Calculations on monoclinic AuAg4Pd (C2/m) with DFT-r2SCAN yield a field gradient Vzz (Au) of -8.44 ×10²¹ V/m² and a field gradient's asymmetry (Au) of 0.19. With DFT-r2SCAN, we obtain for Ra2LuPoO6 (Fm-3m) a field gradient Vzz (Po) of 0.01 ×10²¹ V/m². Calculations on orthorhombic SnHg2I2 (Cmmm) with r2SCAN+rVV10 yield a field gradient Vzz (Hg) of -28.5 ×10²¹ V/m², a field gradient's asymmetry (Hg) of 0.11, a quadrupole coupling size (Hg) of 266 MHz and a highest NQR line (Hg) of 133 MHz. Calculations on SrPt2Si (P6222) with DFT-r2SCAN yield a field gradient Vzz (Pt) of 29.8 ×10²¹ V/m² and a field gradient's asymmetry (Pt) of 0.31. Calculations on monoclinic AlLa2Si (P21/m) with DFT-r2SCAN yield a field gradient Vzz (Al) of 1.58 ×10²¹ V/m², a field gradient's asymmetry (Al) of 0.81, a quadrupole coupling size (Al) of 5.58 MHz, a highest NQR line (Al) of 1.52 MHz, a field gradient Vzz (Si) of -0.97 ×10²¹ V/m² and a field gradient's asymmetry (Si) of 0.62. With DFT-r2SCAN, we obtain for hexagonal IrUB3 (P63/mmc) a field gradient Vzz (Ir) of 4.28 ×10²¹ V/m², a field gradient's asymmetry (Ir) of 0.00, a quadrupole coupling size (Ir) of 84.4 MHz, a highest NQR line (Ir) of 42.2 MHz, a field gradient Vzz (B) of -0.78 ×10²¹ V/m² and a field gradient's asymmetry (B) of 0.85. Calculations on CaCu5-type Co5Gd with DFT-r2SCAN yield a field gradient Vzz (Gd) of 15.8 ×10²¹ V/m², a field gradient's asymmetry (Gd) of 0.21, a quadrupole coupling size (Gd) of 486 MHz and a highest NQR line (Gd) of 245 MHz. Calculations on tetragonal AuMoV2 (P4/nmm) with DFT-r2SCAN yield a field gradient Vzz (Au) of -11.2 ×10²¹ V/m² and a field gradient's asymmetry (Au) of 0.00. Calculations on HgIn2Te2 (P21/m) with r2SCAN+rVV10 yield a field gradient Vzz (Hg) of 22.7 ×10²¹ V/m², a field gradient's asymmetry (Hg) of 0.46, a quadrupole coupling size (Hg) of 213 MHz and a highest NQR line (Hg) of 110 MHz. With DFT-r2SCAN, we obtain for rhombohedral OsU3Cs2O12 (R-3m) a field gradient Vzz (Os) of 1.22 ×10²¹ V/m² and a field gradient's asymmetry (Os) of 0.62. With DFT-r2SCAN, we obtain for rhombohedral Ir3Te2Se6 (R-3) a field gradient Vzz (Ir) of -5.84 ×10²¹ V/m², a field gradient's asymmetry (Ir) of 0.78, a quadrupole coupling size (Ir) of 115 MHz and a highest NQR line (Ir) of 63.1 MHz. Calculations on rhombohedral Pt6Sr2BSb (R-3m) with DFT-r2SCAN yield a field gradient Vzz (B) of -0.03 ×10²¹ V/m². With DFT-r2SCAN, we obtain for Li3Hg2SbO6 (C2/m) a field gradient Vzz (Hg) of -12.1 ×10²¹ V/m², a field gradient's asymmetry (Hg) of 0.92, a quadrupole coupling size (Hg) of 113 MHz and a highest NQR line (Hg) of 63.8 MHz. With DFT-r2SCAN, we obtain for Ba2AuScO4 (P4/mmm) a field gradient Vzz (Au) of -53.3 ×10²¹ V/m² and a field gradient's asymmetry (Au) of 0.00. Calculations on tetragonal IrCo2Ti3 (P4/mmm) with DFT-r2SCAN yield a field gradient Vzz (Ir) of -12.0 ×10²¹ V/m² and a field gradient's asymmetry (Ir) of 0.00. With DFT-r2SCAN, we obtain for hexagonal In2AgLa6 (P-62m) a field gradient Vzz (Ag) of 11.9 ×10²¹ V/m², a field gradient's asymmetry (Ag) of 0.12, a field gradient Vzz (In) of 17.4 ×10²¹ V/m², a field gradient's asymmetry (In) of 0.07, a quadrupole coupling size (In) of 324 MHz and a highest NQR line (In) of 54.0 MHz.